Compound; System; Method; Remark; Result
clean (10-10)-oriented AlN surface; Cl atom (bonded to Al of the surface) of reacted MoO2Cl2 (split into ClMoO2 (on Al and N) and Cl (on Al)), coverage 1.08 × 10¹⁴ cm⁻²; r2SCAN ΔSCF on r2SCAN+rVV10 geometries; "its lab check passed, but had no case like this; other products may be lower"; binding energy Eb of the chlorine 2p3/2 level with respect to the vacuum level of the surface without adsorbates (calibrated to one measured line) 202.79 eV
initially bare β-Si3N4(10-10), after adsorbing 1.5 HF per nm²; 1.32 nm² cell; r2SCAN+rVV10; "a rebuilt layer, which a real surface needn't reach; from a provisional projection"; "bond-averaged H-N ICOHP for added H atoms with N coordination number 1 -8.61 eV; average H–N ICOBI of added H atoms coordinated to 1 N 0.82"
anation of [Cu(H2O)4]⁺ by I⁻ to yield [CuI(H2O)3] and H2O in aqueous medium; -; PBE0-D3(BJ)/SMD//B3LYP-D4 with 12 explicit outer waters; "the same calculation in ωB97M-V/SMD missed its lab check; the method's mean absolute error on like measurements is 2.2 log units"; log10 of the association constant at 25 °C 6.0
sapphire (Al2O3); native O interstitial, spin magnetic moments of 1 and 0 μB in charge states +1 and 0, respectively; DD-r2SCAN; "the carrier changes its orbital on the way; such barriers missed their lab check, and real ones can be far lower"; hole capture barrier from Marcus theory (initial charge state 0) 0.02 eV
freestanding SnO monolayer with two adjacent O vacancies in the same O plane; -; r2SCAN+rVV10; "an unsure charge correction; such values missed their lab check"; "transition level ε(2+/+) measured from the VBM 0.77 eV; transition level ε(2+/+) measured down from the CBM 2.65 eV; vacuum-referenced (+2/+1) charge transition level -5.08 eV"
H-capped silicon (100)-(2×1) surface, one H on each atom of the dimers; reaction Si-H* + Hf(MeCp)2Me(OMe) → Si-Me* + HfH(MeCp)2(OMe) (Hf(MeCp)2Me(OMe) = methoxo(methyl)bis(methylcyclopentadienyl)hafnium), 1.18 nm² supercell, gas pressure 10 Pa; transition-state theory on rev-vdW-DF2//r2SCAN+rVV10; "this method missed its lab check on sticking probabilities; with estimated vibrations"; base-10 logarithm of the unimolecular rate constant from the adsorbed state in s⁻¹ at 250 °C -1.5
bare (110) face of tungsten; "reaction Ru(C6H6)(chd) → C12H13Ru* + H* (by C-H scission; Ru(C6H6)(chd) = (benzene)(1,3-cyclohexadiene)ruthenium), 1.13 nm² supercell, gas pressure 10 Pa"; transition-state theory on optB88-vdW//r2SCAN+rVV10; "r2SCAN+rVV10 missed its lab check on sticking probabilities; crowded by its periodic images; the adsorbed molecule has a nearly broken bond"; "Arrhenius activation energy of the reaction from the adsorbed state at 250 °C 1.14 eV; base-10 logarithm of the unimolecular rate constant from the adsorbed state in s⁻¹ at 250 °C 2.0"
reaction star-C4* → CCC* + C* on Al/Ni-terminated NiAl(110); star-C4: three bare carbon atoms around a fourth; RPBE//rev-vdW-DF2; -; activation energy (Ea) relative to the adsorbed reactant state 0.84 eV